First-principles data

formula, space group, system, functional, remark, result
hafnium silicate, I41/amd, "La_Hf defect, charge 0, spin 1/2, about C1 symmetry, nucleus: Si with 4 O at 1.61 to 1.66 Å, 2.85 Å from the atom with the most spin", r2SCAN on HSE06 geometries, the defect's images may have set the spin's place, Voronoi spin population of the atom -0.004 electrons
monoclinic hafnium oxide, P21/c, "S_O-S_O pair, charge -1, spin 1/2, on the O site with 3 Hf at a mean 2.08 Å and the O site with 3 Hf at a mean 2.08 Å, about C1 symmetry, nucleus: Hf with 5 O at 2.08 to 2.38 Å and 2 S at 2.41 to 2.45 Å, with the most spin", r2SCAN on HSE06 geometries, -, Voronoi spin population of the atom 0.263 electrons
IGZO, P2/m, "W_Ga defect, Ga and Zn ordered in rows, charge +1, spin 1, about Cs symmetry, nucleus: Zn with 4 O at 1.95 to 2.03 Å, 3.24 Å from the atom with the most spin, mean of 2 alike", HSE06, -, Voronoi spin population of the atom 0.005 electrons; l = 0 projected spin population in the atom's PAW sphere 0.003 electrons; local p-channel spin population (PAW-sphere projection) 0.001 electrons
rutile tin dioxide, P42/mnm, "Al_Sn-Ga_Sn pair, charge -1, spin 1/2, about Cs symmetry, nucleus: Sn with 6 O at 2.06 to 2.10 Å, 3.69 Å from the atom with the most spin", DD-PBE0 on HSE06 geometries, -, Voronoi spin population of the atom 0.000 electrons
diamond-cubic Ge, Fd-3m, "vacancy of Ge next to interstitial F, at the measured lattice, charge 0, spin 1/2, about Cs symmetry, nucleus: Ge with 4 Ge at 2.44 to 2.47 Å, 6.08 Å from the atom with the most spin, mean of 2 alike", r2SCAN on HSE06 geometries, sensitive to the k-mesh, Voronoi spin population of the atom 0.017 electrons
zinc-blende Si0.5Ge0.5, -, "Hg_Si defect, an ordered alloy, charge -1, spin 1/2, about Cs symmetry, nucleus: Si with 4 Ge at 2.40 Å, 5.97 Å from the atom with the most spin, mean of 2 alike", PBEsol on HSE06 geometries, sensitive to the k-mesh, Voronoi spin population of the atom 0.015 electrons
wurtzite AlN, P63mc, "Be on Al's site next to a vacancy of N, charge -1, spin 1/2, about Cs symmetry, nucleus: Al with 3 N at 1.92 to 1.96 Å, 2.98 Å from the atom with the most spin, mean of 2 alike", r2SCAN on HSE06 geometries, -, Voronoi spin population of the atom 0.153 electrons
baddeleyite (zirconia), -, "Pb_Zr defect, charge +1, spin 1/2, about C1 symmetry, nucleus: Pb with 7 O at 2.09 to 2.49 Å, part of the defect, 2.49 Å from the atom with the most spin", PBEsol on HSE06 geometries, -, Voronoi spin population of the atom 0.002 electrons
diamond cubic silicon, Fd-3m, "Bi_Si-N_i pair, charge +1, spin 1/2, about Cs symmetry, nucleus: Si with 1 N at 1.73 Å and 3 Si at 2.30 to 2.56 Å, with the most spin", r2SCAN on HSE06 geometries, sensitive to the k-mesh, Voronoi spin population of the atom 0.325 electrons
4H-silicon carbide, P63mc, "C_Si-Mg_Si pair, 4H polytype, charge +1, spin 3/2, on the hexagonal site of Si and the quasi-cubic site of Si, about Cs symmetry, nucleus: Mg with 4 C at 2.13 to 2.24 Å, part of the defect, 3.02 Å from the atom with the most spin", HSE06, -, Voronoi spin population of the atom 0.096 electrons; l = 0 projected spin population in the atom's PAW sphere -0.010 electrons; local p-channel spin population (PAW-sphere projection) 0.033 electrons; atomic d spin population ρ_d (PAW sphere) 0.014 electrons
cubic indium phosphide, F-43m, "Mg_In-Va_P pair, charge +1, spin 1/2, about C3v symmetry, nucleus: P with 4 In at 2.52 to 2.59 Å, 2.52 Å from the atom with the most spin, mean of 3 alike", HSE06, this charge is never the stable one, Voronoi spin population of the atom 0.028 electrons; l = 0 projected spin population in the atom's PAW sphere 0.001 electrons; local p-channel spin population (PAW-sphere projection) 0.013 electrons; atomic d spin population ρ_d (PAW sphere) 0.001 electrons
zinc-blende GaP, F-43m, "Ti on Ga's site, charge -1, spin 1, about Td symmetry, nucleus: P with 3 Ga at 2.33 Å and 1 Ti at 2.45 Å, 2.45 Å from the atom with the most spin, mean of 4 alike", HSE06, -, Voronoi spin population of the atom 0.025 electrons; l = 0 projected spin population in the atom's PAW sphere -0.005 electrons; local p-channel spin population (PAW-sphere projection) -0.022 electrons; atomic d spin population ρ_d (PAW sphere) 0.012 electrons